With DFT-PBEsol, we obtain for orthorhombic Pd3NiSi8 (space group Pmmm) an electronic density of states near the Fermi level (within about 0.4 eV) of 0.311 states/eV per atom. With DFT-r2SCAN, we obtain for rhombohedral ordered PdSe0.75S1.25 (space group R3) (+3% biaxial strain in the (10-10) plane, other dimensions held) an electronic density of states near the Fermi level (within about 0.4 eV) of 0.581 states/eV per atom and a half-trace of the in-plane stress tensor (compression negative) of 5.282 GPa. With PBE+D3(BJ), we obtain for hexagonal BiVS4 (space group P-6m2) (no spin) (remark: doubtful) an electronic density of states near the Fermi level (within about 0.4 eV) of 0.723 states/eV per atom. Calculations on monoclinic Co3NiSi8 (space group C2/m) (-0.5% biaxial strain in the (001) plane) with DFT-PBEsol yield an electronic density of states near the Fermi level (within about 0.4 eV) of 0.263 states/eV per atom, a strain-induced change in total energy of 0.592 meV atom⁻¹ and a half-trace of the in-plane stress tensor (compression negative) of -1.358 GPa. Calculations on TaSnPt2S8 (space group P2/m) with vdW-DF-C09 yield an electronic density of states near the Fermi level (within about 0.4 eV) of 0.450 states/eV per atom. With DFT-r2SCAN, we obtain for orthorhombic Mo2VReS8 (space group Pmm2) an electronic density of states near the Fermi level (within about 0.4 eV) of 0.387 states/eV per atom. With DFT-PBEsol, we obtain for monoclinic TiVW2N2 (space group C2) an electronic density of states near the Fermi level (within about 0.4 eV) of 0.445 states/eV per atom. With DFT-PBEsol, we obtain for hexagonal Ta5As6 (space group P63/mcm) an electronic density of states near the Fermi level (within about 0.4 eV) of 0.467 states/eV per atom.